First-principles data

crystal, symmetry, functional, remark, result
Ti6Nb3Mn12AlSn2, P-3m1, DFT-r2SCAN, the magnetic order is undecided, maximum local magnetic moment 3.13 Bohr magnetons; saturation magnetization 0.40 T; absolute value of the spin polarization at EF 22 %
ScNiO3, "Cmcm, #63", r2SCAN+U, -, maximum local magnetic moment 1.08 Bohr magnetons; saturation magnetization 0.00 T; absolute value of the spin polarization at EF 0.00 %; energy gain of the FM state over the most stable alternative spin configuration -38 meV per magnetic atom
IrIn2O5, "R-3m, #166", DFT-r2SCAN, the magnetic order is undecided, maximum local magnetic moment 0.45 Bohr magnetons; saturation magnetization 0.11 T; absolute value of the spin polarization at EF 90 %; energy gain of the FM state over the most stable alternative spin configuration 0.0 meV per magnetic atom
NiMg3O4, "Pm-3m, #221", r2SCAN+U, -, maximum local magnetic moment 1.65 Bohr magnetons; saturation magnetization 0.00 T; energy gain of the FM state over the most stable alternative spin configuration -138 meV per magnetic atom
CrBa2S4, "Pnma, #62", DFT-r2SCAN, the magnetic order is undecided, maximum local magnetic moment 1.76 Bohr magnetons; saturation magnetization 0.12 T; energy gain of the FM state over the most stable alternative spin configuration 0.0 meV per magnetic atom
Sr3WCr2MnCu2, P-3m1, DFT-r2SCAN, -, maximum local magnetic moment 3.88 Bohr magnetons; absolute value of the spin polarization at EF 6 %
Ru2P2Se, "P21, #4", r2SCAN+rVV10, the magnetic order is undecided, maximum local magnetic moment 0.11 Bohr magnetons; absolute value of the spin polarization at EF 7 %; energy gain of the FM state over the most stable alternative spin configuration 1 meV per magnetic atom
orthorhombic Mn2B, -, DFT-r2SCAN, -, maximum local magnetic moment 2.55 Bohr magnetons; saturation magnetization 0.00 T; absolute value of the spin polarization at EF 0.00 %; energy gain of the FM state over the most stable alternative spin configuration -316 meV per magnetic atom